First-principles data

[r2SCAN] Sc3Fe2RuGa9 [P4/mmm]: ρ = 6.88 g/cm3, E_compound − E_competing phases = 31 meV atom⁻¹, cohesion energy = 4.02 eV per atom, electronic DOS g(E_F) = 0.41 per eV per atom
[r2SCAN] ZrCo3 [R-3m]: theoretical E_gap = 0.00 eV